Computed values

Compound, Symmetry, Theory, Volume [Å³ per atom]
K2LiAlP2, Ibam, DFT-LDA, 21.5
Au2Sn3, P63/mmc, DFT (PBEsol), 23.9
CuAgCr2Sn2Se8, Imm2, PET-OMat-S (machine-learned potential), 23.4
InAl2P2As, Imm2, GFN1-xTB (tight binding), 23.1
La2H4BrCl, P2/m, r2SCAN+D3(BJ), 17.9
Sr4Cd2Bi3Sb, Cm, r2SCAN meta-GGA, 35.3
WGaSe4, C2/m, DFT (PBEsol), 21.1
Cs2ZnSnSe4, I-42m, DFT-LDA, 29.9